C<sub>16</sub>H<sub>24</sub>N<sub>6</sub>O<sub>8</sub> [P-1] by r²SCAN+rVV10 => E(VB) − E(VB−1) 0.04 eV
C<sub>14</sub>H<sub>16</sub>N<sub>2</sub>O<sub>5</sub>S [P-1] by r²SCAN+rVV10 => E(VB) − E(VB−1) 0.09 eV
KGaI<sub>4</sub> [P2<sub>1</sub>/c] by r²SCAN+rVV10 => E(VB) − E(VB−1) 0.03 eV
C<sub>10</sub>H<sub>15</sub>Cl<sub>2</sub>N<sub>3</sub>Zn [P-1] by r²SCAN+rVV10 => E(VB) − E(VB−1) 0.00 eV
LiAgIn<sub>2</sub>Te<sub>4</sub> [I-42m] by r²SCAN+rVV10 => E(VB) − E(VB−1) 0.00 eV
TlYMo<sub>2</sub>O<sub>8</sub> [P-3m1] by DFT-r2SCAN => E(VB) − E(VB−1) 0.19 eV
cuspidine-type Sr<sub>4</sub>Si<sub>2</sub>O<sub>7</sub>F<sub>2</sub> by DFT-r2SCAN => E(VB) − E(VB−1) 0.00 eV
C14H15BrN2O [P21] by r²SCAN+rVV10 => E(VB) − E(VB−1) 0.00 eV
C10H16N2O4 [P21] by r²SCAN+rVV10 => E(VB) − E(VB−1) 0.04 eV
TlCuGa<sub>2</sub>Br<sub>8</sub> [P-3] by r²SCAN+rVV10 => E(VB) − E(VB−1) 0.00 eV
arsenopyrite-type OsAsS by DFT-r2SCAN => E(VB) − E(VB−1) 0.00 eV
Cs<sub>2</sub>MgBe<sub>2</sub>S<sub>4</sub> [C2/m] by DFT-r2SCAN => E(VB) − E(VB−1) 0.04 eV
Rb<sub>3</sub>AuPb<sub>4</sub> [Pmmn] by DFT-r2SCAN => E(VB) − E(VB−1) 0.00 eV
CsS2 [I-42d] by r²SCAN+rVV10 => E(VB) − E(VB−1) 0.00 eV
Cs<sub>2</sub>Na<sub>2</sub>ThO<sub>4</sub> [C2/m] by DFT-r2SCAN => E(VB) − E(VB−1) 0.20 eV
SrB2C2 [I4/mcm] by DFT-r2SCAN => E(VB) − E(VB−1) 0.43 eV